Computed values

| compound | symmetry | theory | remark | formation energy per atom [eV per atom] |
|---|---|---|---|---|
| Sc$_4$Ag$_2$PdAl | R-3m, #166 | AM05 | doubtful: it includes the strain energy of another functional's geometry | -0.47 |
| Ni$_3$Ag | I4/mmm, #139 | MACE-MPA-0 (machine-learned potential) | - | 0.24 |